Compound & Symmetry & System & Theory & Remark & Result \\
\hline
monoclinic ZrO2 & P21/c & Cl on O's site next to a vacancy of O, charge -2, spin 1/2, on the O site with 4 Zr at a mean 2.21 Å and the O site with 3 Zr at a mean 2.09 Å, about C1 symmetry, nucleus: Zr with 5 O at 2.13 to 2.45 Å and 1 Cl at 2.41 Å, 3.19 Å from the atom with the most spin & DD-PBE0 on HSE06 geometries & not checked against measurements & e²qQ/h (⁹¹Zr) 17.9 MHz \\
HfZrO4 & Pc & La on Zr's site, polar orthorhombic phase, Hf and Zr in alternate (001) planes, charge +2, spin 3/2, about C1 symmetry, nucleus: Zr with 7 O at 2.01 to 2.26 Å, 2.2 Å from the atom with the most spin & DD-PBE0 on HSE06 geometries & a lower, rearranged state exists; the ground state is unsure; the defect's images may have set the spin's place & e²qQ/h (⁹¹Zr) 31.6 MHz; net unpaired spin inside the atomic Voronoi polyhedron -0.025 electrons \\